Computed values

formula; system; theory; remark; initial-state oxygen 1s core-electron binding energy minus its mean value in the film without defects [eV]; O 1s binding energy shift without final-state effects, relative to the same atom in the absence of the defect [eV]
InGaZnO4 in the amorphous phase; "O atom (bonded to 3 In and 1 Zn; 3.33 Å from the defect) at interstitial H (charge -1; as a hydroxyl; nearest metals Zn at 2.5 Å, Ga at 2.7 Å, Zn at 2.7 Å, In at 2.8 Å and Zn at 2.8 Å)"; DFT-r2SCAN; "not checked against measurements; a learned potential made the glass; metals trap two of the electrons, and in HSE06 such forms are almost never as stable as charge +1; includes a lasting rearrangement of the glass; without the cell's charged background, about 0.2 eV higher per unit of positive charge; with the core hole its sign may differ"; -0.12; -0.01